DFT results

| Formula | System | Method | Remark | Position of the 0/-1 charge transition level relative to the valence-band maximum of 4H-SiC [eV] |
|---|---|---|---|---|
| regular C-C bond with added Cl near the interface of SiO2 on the polar faces of 4H-SiC (model 4) | 1.1 Å deep in 4H-SiC, interface 1, Si-face (0001) 4H-SiC/SiO2 | TASK | one site in one model; a metastable level in HSE06; the passivant doesn't stay bonded at the defect; the defect moves or rebonds away from this site; its depth differs with its charge; the same calculation in HSE06 missed its lab check | 0.75 |